Calculated properties

Crystal, Space group, System, Theory, Remark, Result, measured
Mg₃Sn₂Se₅, R3̄m, in the unit cell of Mg₃Zn₂Se₅, SOGGA, -, density of states within about 0.2 eV of the Fermi energy 0.049 states/eV per atom, -
RbCd₄P₂Sb, R3̄m, in the unit cell of RbCd₄P₂As, PBEsol, -, density of states within about 0.2 eV of the Fermi energy 0.067 states/eV per atom, -
NbNiCu₂, P4mm, -, HISS, -, density of states within about 0.2 eV of the Fermi energy 0.421 states/eV per atom; average Fermi velocity 4.938 10⁵ m/s, -
Cd₂Mg₃S₃Se₂, Imm2, -, PBEsol, without LO-TO splitting, highest-frequency Γ mode without LO–TO splitting 365 cm⁻¹, -
BaAg₂Si₂, I4/mmm, (110) in-plane biaxial strain of +1%, r2SCAN, -, lattice strain Δd/d0 of the (110) planes -0.725 %, -
NaAlSnTe₄, I4̄, -, HSE06, -, calculated electronic band gap 1.98 eV, -
Ti3Pb, Cmcm, -, MS-B86bl, -, density of states within about 0.2 eV of the Fermi energy 0.994 states/eV per atom, -
MgGe₂Zn₄O₇, R3m, -, SOGGA, doubtful: it includes the strain energy of another functional's geometry, formation energy from the elements -1.33 eV atom⁻¹, -
LiZnH3, R-3c, -, PBEsol, doubtful, hole effective mass (harmonic mean over directions) 2.218 m_0, -
Mn₃Fe₂RuNi₃Ga₃, Imm2, -, PBEsol, -, cell volume per atom 11.7 Å^3/atom, -
Eu2Mg2SiGe, Pmc21, -, PBEsol, -, formation energy from the elements -0.57 eV atom⁻¹, -
tetragonal barium peroxide, -, +3% shear deformation between [001] and [110], MACE-MPA-0 (machine-learned potential), -, elastic strain energy 1.569 meV atom⁻¹; τ_shear 0.962 GPa, -
PbTi₂O₅, C2, -, HSE06, without LO-TO splitting, highest-frequency Γ mode without LO–TO splitting 833 cm⁻¹, -
Cd₄ZnS₄Se, R3m, -, PET-MAD-S 1.6 (machine-learned potential), -, G_VRH 17.10 GPa; Young's modulus (Voigt–Reuss–Hill average) 46.84 GPa; elastic modulus C11 87.62 GPa; elastic modulus C12 46.94 GPa; elastic modulus C13 43.13 GPa; elastic modulus C33 98.12 GPa, -
Fe₅Pt, Cmmm, -, rev-vdW-DF2, -, calculated electronic band gap 0.00 eV, -
SrCa₃Sn₂O₈, Pm, -, LDA, -, "calculated direct gap Eg,dir 2.685 eV", -
Rb₂K₃NaO₂Te, Pmm2, -, HSE06, doubtful, hole effective mass (harmonic mean over directions) 2.472 m_0, -
HfTa₃C₄, Pm3̄m, -, PET-OMat-S (machine-learned potential), -, incompressibility 290 GPa, -
YTiB₄, Pmmm, -, r2SCAN, -, "polycrystalline longitudinal elastic wave velocity vl 9.542 km s⁻¹; speed of sound (shear waves, polycrystal) 6.109 km s⁻¹; Debye temperature (elastic) 916.4 K", -
NaCdPTe4, I-4, -, LDA, -, formation energy from the elements -0.12 eV atom⁻¹, -
MnInNO, Pmc21, -, r2SCAN, not the ground state, cell volume per atom 14.5 Å^3/atom, -
LaAu₂Sn₂, P2₁/m, -, PBEsol, -, cell volume per atom 23.9 Å^3/atom, -
NiRhF₆, R3̄, -, r2SCAN, without LO-TO splitting, highest-frequency Γ mode without LO–TO splitting 567 cm⁻¹, -
γ-tellurium dioxide, -, -, DD-PBE0, -, calculated electronic band gap 4.72 eV, TeO2 (P41212): optical gap = 3.5 eV